DFT results

InGaZnO4 (amorphous, quench rate = 3 K/ps), O atom (bonded to 2 In, 1 Ga and 1 Zn; 3.75 Å from the defect) at interstitial H (charge -1; as a hydroxyl; nearest metals In at 2.3 Å, Ga at 2.5 Å, In at 2.5 Å, Ga at 2.8 Å and Zn at 3.0 Å) by HSE06 on r2SCAN geometries (remark: such values missed their lab check; a learned potential made the glass; metals trap two of the electrons, and in HSE06 such forms are almost never as stable as charge +1) → electric quadrupole coupling constant C_Q of the O-17 nucleus -3.77 MHz
amorphous In-Zn mixed oxide with a molar In-to-Zn ratio of 5:1, O atom (bonded to 4 In; 3.03 Å from the defect) at an O vacancy holding one H (charge +1; as H on metal; the missing O was bonded to 3 In; nearest metals In at 2.1 Å, In at 2.3 Å, In at 2.5 Å, In at 3.1 Å and In at 3.2 Å) by DFT-r2SCAN (remark: such values missed their lab check; a learned potential made the glass) → electric quadrupole coupling constant C_Q of the O-17 nucleus 1.94 MHz, quadrupolar asymmetry 0.89
amorphous 1:1:2 indium-gallium-zinc oxide, O atom (bonded to 1 In and 3 Zn; to 1 In and 2 Zn without the defect; 2.41 Å from the defect) at interstitial H (charge -1; as H on metal; nearest metals In at 1.8 Å, In at 2.0 Å, In at 2.9 Å, Zn at 3.0 Å and Zn at 3.0 Å) by LAK on r2SCAN geometries (remark: such values missed their lab check; a learned potential made the glass; usually not the lowest form at this charge; includes a lasting rearrangement of the glass; the sign means little, as η is near 1) → electric quadrupole coupling constant C_Q of the O-17 nucleus 2.98 MHz
amorphous In-Ga-Zn oxide (In:Ga:Zn = 1:3:6), O atom (bonded to 2 Ga and 1 Zn at 1.82 to 2.04 Å) (the lower in coupling of 2 such), defect-free, quenched sample 1 by DFT-r2SCAN (remark: such values missed their lab check; a learned potential made the glass) → electric quadrupole coupling constant C_Q of the O-17 nucleus 4.99 MHz, quadrupolar asymmetry 0.50
amorphous 3:1:1 indium-gallium-zinc oxide, O atom (bonded to 4 In at 2.10 to 2.37 Å), undefected host, quenched structure no. 3 by DFT-r2SCAN (remark: such values missed their lab check; a learned potential made the glass) → electric quadrupole coupling constant C_Q of the O-17 nucleus 1.91 MHz, quadrupolar asymmetry 0.83
amorphous 3:1:2 indium-gallium-zinc oxide, O atom (bonded to 1 In, 2 Ga and 1 Zn at 1.82 to 2.26 Å), undefected host, quenched structure no. 2 by r2SCAN with semicore states (remark: such values missed their lab check; a learned potential made the glass) → electric quadrupole coupling constant C_Q of the O-17 nucleus -2.99 MHz
amorphous 2:2:1 indium-gallium-zinc oxide, O atom (bonded to 3 In; 3.00 Å from the defect) (the higher in coupling of 2 such) at interstitial H (charge -1; as H on metal; nearest metals In at 1.8 Å, Ga at 2.7 Å, In at 2.9 Å, Ga at 3.3 Å and Ga at 3.7 Å) by DFT-r2SCAN (remark: such values missed their lab check; a learned potential made the glass; usually not the lowest form at this charge; includes a lasting rearrangement of the glass) → electric quadrupole coupling constant C_Q of the O-17 nucleus 5.76 MHz, quadrupolar asymmetry 0.79
amorphous 2:1:3 indium-gallium-zinc oxide, O atom (bonded to 2 In and 1 Zn; to 2 In and 2 Zn without the defect; 3.78 Å from the defect) at interstitial H (charge +1; as a hydroxyl; nearest metals Zn at 2.3 Å, Zn at 2.4 Å, Ga at 2.5 Å, In at 2.9 Å and In at 2.9 Å) by LAK on r2SCAN geometries (remark: such values missed their lab check; a learned potential made the glass) → electric quadrupole coupling constant C_Q of the O-17 nucleus 3.27 MHz